First-principles data

According to r2SCAN on HSE06 geometries, F substituting for O complexed with an O vacancy in cubic O3Y2 (space group Ia-3, No. 206) (charge 0, spin 1/2, about C1 symmetry, nucleus: Y with 5 O at 2.27 to 2.32 Å, 4.05 Å from the atom with the most spin) (remark: hardly checked against measurements for such a metal; the orbital term is left out, and may be large; the isotropic part lacks core polarization) has a ⁸⁹Y isotropic hyperfine coupling constant of -46.0 MHz and an anisotropic ⁸⁹Y hyperfine parameter b (A∥ = a + 2b) of -2.73 MHz.